First-principles data

When the reaction Si2H6(g) → Si2H5* + H* (dissociative adsorption; Si2H5 goes to the Ge atom and H to the Si atom) at neighbouring atoms of two dimers in one row (bare Si and bare Ge) on 2×1-reconstructed clean Si(001) (2.36 nm² slab cell) is calculated with transition-state theory on rev-vdW-DF2//r2SCAN+rVV10 (remark: r2SCAN+rVV10 missed its lab check on barriers; a state with two lone dangling bonds may have a lower, spin-polarized form), the log10 of the rate constant of crossing the barrier in s⁻¹ (from the adsorbed state, 800 °C) is 10.4 and the log10 of the rate constant of crossing the barrier in s⁻¹ (from the adsorbed state, 1000 °C) is 10.7. When the reaction O-AlCl2* + H2O → O-AlCl(OH)* + HCl (co-reactant's ligand exchange; following O-H* + AlCl3 → O-AlCl2* + HCl; the grafted Al is bonded to one O and one OH of the surface) on α-cristobalite SiO2(101) with 4.9 single silanols per nm² (1.63 nm² cell) is calculated with transition-state theory on HSE06-D3(BJ)//r2SCAN+rVV10 (remark: r2SCAN+rVV10 missed its lab check on barriers; a higher saddle may lie on the way; the products lie above the transition state), the log10 of the rate constant of crossing the barrier in s⁻¹ (from the adsorbed state, 400 °C) is 3.8. When the reaction H* + H* → H2(g) (recombinative desorption) at neighbouring atoms of two dimers in one row (Si-H and Si-H) on otherwise clean 2×1-reconstructed Si(001) with one Sn atom at the closest like top site that shares no bond with the site (2.36 nm² slab cell) is calculated with transition-state theory on rev-vdW-DF2//r2SCAN+rVV10 (remark: r2SCAN+rVV10 missed its lab check on barriers; a bare dimer is flat rather than buckled in some state), the log10 of the rate constant of crossing the barrier in s⁻¹ (400 °C) is -0.5, the log10 of the rate constant of crossing the barrier in s⁻¹ (600 °C) is 2.9, the log10 of the rate constant of crossing the barrier in s⁻¹ (800 °C) is 5.0 and the log10 of the rate constant of crossing the barrier in s⁻¹ (1000 °C) is 6.5. We ran transition-state theory on HSE06-D3(BJ)//r2SCAN+rVV10 on the reaction H* + H* → H2(g) (recombinative desorption) at neighbouring atoms of two dimers in one row (Si-H and Si-H) on otherwise pristine Si(001)-2×1 surface except for one Sb atom located just underneath the site (2.36 nm² slab cell) (remark: r2SCAN+rVV10 missed its lab check on barriers; its electronic state is in doubt) and found that its log10 of the rate constant of crossing the barrier in s⁻¹ (400 °C) is -1.9, its log10 of the rate constant of crossing the barrier in s⁻¹ (600 °C) is 1.8, its log10 of the rate constant of crossing the barrier in s⁻¹ (800 °C) is 4.1 and its log10 of the rate constant of crossing the barrier in s⁻¹ (1000 °C) is 5.7.